Simulation summary

Task: estimate the RPBE on rescaled rev-vdW-DF2 geometries result for inward migration of F at the IrSi(011) surface with Si termination (b < a < c setting, F coverage 1.3 nm⁻², lowest-energy site ≤ 2.15 Å deep → lowest-energy site 2.15–4.3 Å deep) (remark: not checked against measurements; a host atom moved far off its site; a whole plane shifted sideways, so it may depend on the slab's size).
Answer: ZPE-uncorrected overall barrier 0.93 eV

Task: estimate the HISS result for a vacancy of Al in θ-Al2O3 (C2/m) (on the Al site with 4 O neighbours at a mean 1.77 Å, net spin 3 μB at charge +2 and 2 μB at charge +1) (remark: the same atoms are lower as another defect; the spin is unsure; such barriers missed their lab check, and real ones can be far lower).
Answer: classical barrier to hole trapping by the defect in charge state +1, from configuration-coordinate curves 0.17 eV

Task: estimate the harmonic transition-state theory on RPBE//rev-vdW-DF2 result for SiH$_3$CH$_3$* → SiH$_2$CH$_3$* + H* on the Si-terminated NbSi$_2$(10-12) surface with 7.8 CH$_3$/nm² preadsorbed (in-plane cell area 1.53 nm²) (remark: the surface itself rearranges; the barrier may be far too high, as the path may not begin at the reactant's lowest pose; the layer rearranges into a higher form than its reference, and a lower one may exist; may include a further rebuilding of the surface; the reactant is unbound in this method, so this means little).
Answer: log10 of the forward rate coefficient in s⁻¹ at 200 °C -1.4, log10 of the forward rate coefficient in s⁻¹ at 300 °C 0.6 and log10 of the forward rate coefficient in s⁻¹ at 400 °C 2.0

Q: What does rev-vdW-DF2 give for AlClF(a) → AlCl(a) + F(a) on the Al-terminated (10-11) face of Ni$_2$Al$_3$ (remark: this method missed its lab check)?
A: The E$_a$ from the adsorbed reactant is 0.34 eV.

Q: What does HSE give for the H-Al pair (H$_\text{i}$–Al$_\text{Hf}$) in HfZrO$_4$ (Pc, #7) (polar orthorhombic phase, Hf and Zr in alternate (001) planes, charge -1, spin 1/2, about C1 symmetry, nucleus: O with 2 Hf at 2.03 to 2.16 Å and 1 Zr at 2.12 Å, 3.52 Å from the atom with the most spin) (remark: this charge is never the stable one)?
A: The integrated p spin density inside the atomic PAW sphere is 0.013 electrons.

Q: What does PBEsol ΔSCF on HSE06 geometries give for a Zr atom (bonded to 6 O at 1.99 to 2.47 Å; 2.3 Å from the defect's centre; 1.5 Å into the orthorhombic Hf0.5Zr0.5O2 from the interface) at an O vacancy (charge +2; 0.4 Å into the orthorhombic Hf0.5Zr0.5O2 from the interface) in a stack of o-phase Hf$_{0.5}$Zr$_{0.5}$O$_2$(100) on an amorphous SiO$_2$ layer (remark: atoms' shifts narrowly missed their lab check; one small model of the interface; the alloy is an ordered stand-in)?
A: The ΔE$_B$(Zr 3d) relative to the same atom in the defect-free system is 0.52 eV, the initial-state part of the defect-induced Zr 3d BE shift (same atom, with vs. without the defect) is 0.56 eV and the screening part of the defect-induced Zr 3d core-level shift (same atom, with vs. without the defect) is -0.04 eV.

Task: estimate the RPBE on r²SCAN geometries result for an extra Zr atom in amorphous NbN (relaxed from the largest voids, mean over sites) (remark: not checked against measurements; a learned potential made the glass; an estimate, as the glass settled further at some sites).
Answer: solution energy with respect to elemental bulk Zr -0.67 eV

Q: What does r²SCAN give for MgZnO2 (Pmc21) with Sb on 3.12% of the Mg sites (6.6×10²⁰ cm⁻³) (ordered alloy, periodic array of neutral dopants, at the undoped r2SCAN lattice, no spin-orbit coupling) (remark: not checked against measurements)?
A: The calculated average energy of the dopant-induced band in the gap above E$_v$ is 0.70 eV, the calculated onset of the in-gap impurity band (VBM set to zero) is 0.64 eV, the calculated top of the impurity band in the band gap, measured from the valence band maximum is 0.72 eV, the occupancy of the in-gap impurity band is 100 %, the proportion of the impurity-induced gap states residing on antimony is 23 % and the combined contribution of the sites adjacent to the Sb dopant to the in-gap defect band is 56 %.